Computed values

[rev-vdW-DF2] zinc perrhenate (ZnRe2O8) [P-3m1]: work function difference ΔΦ between the two faces of a free-standing layer = 0.00 eV, electron affinity of the freestanding monolayer = 4.79 eV